Calculated properties

At the PBEsol level, substitutional Al (Cu site) at the 1/2⟨110⟩ dislocation of 60° character in Cu (space group #225) (Burgers vector b = 1/2⟨110⟩, ξ = ⟨110⟩, glide on (111), linear defect density of 1 per 7.6 Å) shows a nearest-neighbor distance of Al at the dislocation core of 2.46 Å, a Löwdin charge on Al at the dislocation core of -1.26 e, a distance of the lowest-energy site from the dislocation core centre of 3.5 Å and a ΔV/V (Voronoi) of its most favorable site in the clean core of 5.9 %.

According to r²SCAN, Al_Si at an a-type edge threading dislocation in SiC (space group #186) (4H polytype, b = 1/3⟨11-20⟩, line direction [0001], slip plane (1-100), lowest-energy core found, defect spacing 10.1 Å along the line) has a distance between Al and its closest neighboring atom at the core, charge -1 of 1.97 Å, a Löwdin atomic charge of Al at the dislocation core (defect charge state -1) of 0.71 e, a distance from the dislocation core center to the most stable site, q = -1 of 0.9 Å and an excess Voronoi volume of its most stable site in the clean dislocation core, for charge state -1 of 36.3 %.

According to r²SCAN, an extra Al atom in amorphous AlN (charge +3, mean over cells' lowest sites) (remark: this method missed its lab check; a learned potential made the glass) has a separation of the aluminum atom from its closest neighbor of 1.85 Å.

According to r²SCAN, Ga-site Al at an a+c mixed threading dislocation (TMD) in GaN (space group #186) (Burgers vector b = 1/3⟨11-23⟩, ξ ∥ [0001], glide plane (1-100), most stable core structure found, defect spacing of 10.4 Å along the dislocation line) has a distance between Al and its closest neighboring atom at the core, charge 0 of 1.82 Å, a Löwdin atomic charge of Al at the dislocation core (defect charge state 0) of 1.10 e, a distance from the dislocation core center to the most stable site, q = 0 of 5.5 Å and an excess Voronoi volume of its most stable site in the clean dislocation core, for charge state 0 of -7.8 %.

At the r²SCAN level, one extra Al atom in a BPSG network with three B and two P to every 14 Si (charge 0 e, most stable site in each amorphous cell, cell-averaged) (remark: this method missed its lab check; the glass is a bond-switching model) shows a separation of the aluminum atom from its closest neighbor of 1.71 Å.

According to r²SCAN, Al_i in a-SiCN:H ([H] = 39 at.%) (charge 0 e, most stable site in each amorphous cell, cell-averaged) (remark: this method missed its lab check; the glass is a bond-switching model; charge or spin leaves the guest in some cells) has a separation of the aluminum atom from its closest neighbor of 1.87 Å.

At the r²SCAN level, atomic Al incorporated interstitially in silicon-rich a-SiN:H ([H] = 13 at.%) (charge +1 e, most stable site in each amorphous cell, cell-averaged) (remark: this method missed its lab check; the glass is a bond-switching model) shows a separation of the aluminum atom from its closest neighbor of 1.57 Å.

According to r²SCAN, one Al interstitial in carbon-doped oxide (SiCOH) with a methyl-to-Si ratio of 1/3 (charge +1 e, most stable site in each amorphous cell, cell-averaged) (remark: this method missed its lab check; the glass is a bond-switching model) has a separation of the aluminum atom from its closest neighbor of 1.66 Å.

According to r²SCAN, Al_i in amorphous Zn2SiO4 (charge +1 e, most stable site in each amorphous cell, cell-averaged) (remark: this method missed its lab check; a learned potential made the glass; charge or spin leaves the guest in some cells) has a separation of the aluminum atom from its closest neighbor of 1.71 Å.

According to r²SCAN, Al_i in amorphous CaMgSi2O6 (charge +2 e, most stable site in each amorphous cell, cell-averaged) (remark: this method missed its lab check; a learned potential made the glass; charge or spin leaves the guest in some cells) has a separation of the aluminum atom from its closest neighbor of 1.75 Å.

At the r²SCAN level, an extra Al atom in amorphous Al3O3N (charge +1, mean over cells' lowest sites) (remark: this method missed its lab check; a learned potential made the glass) shows a separation of the aluminum atom from its closest neighbor of 1.81 Å.